Calculated properties

Compound	Symmetry	System	Theory	Result
monoclinic Ti-Ni-Cu compound TiNiCu2	P21/m	-1% (001) biaxial strain	PET-OMAD-S (machine-learned potential)	E(ε) − E(0) 2.146 meV per atom; average in-plane stress (σxx + σyy)/2 (tensile > 0) -2.858 GPa
tetragonal V2CoIrSi2 (vanadium cobalt iridium silicide)	P-4m2	uniaxial strain ε = +1% along [110]	PET-MAD-S 1.6 (machine-learned potential)	E(ε) − E(0) 1.019 meV per atom; uniaxial stress (tension positive) 2.172 GPa